{"compound": "α-Ga₄GeO₈", "method": "HSE06", "Nv*K* (electrons, HSE06)": 1, "HSE06 electron effective mass along the lightest direction [m0]": 0.27, "HSE06 conduction-band effective mass in the heavy-mass direction [m0]": 0.33, "smallest HSE06 direct gap between the first and second conduction bands near the band edge [eV]": 2.79, "assured electron Fermi-surface complexity factor Nv*K* at the HSE06 level": 1, "assured electron density-of-states effective mass (HSE06) [m0]": 0.29}